First-principles data

compound & space group & method & result \\
\hline
Sc2Zn & Pnma & PET-OMAD-S (machine-learned potential) & bulk modulus B 65 GPa \\
Mg4IrPdIn2 & P-6m2 & SG4 & density of states N(E) averaged over approximately E_F ± 0.4 eV 0.446 states/eV per atom \\